Computed values

## orthorhombic CsCNO [Pnma], (100) face, 3.9 Å film
DFT-PBEsol results
ionization energy: 5.90 eV

## stishovite (SiO2) [P42/mnm], (100) face, 4.2 Å film
RPBE+D3 results
ionization energy: 8.75 eV
experiment: SiO2 (amorphous): ionisation energy = 9.4 eV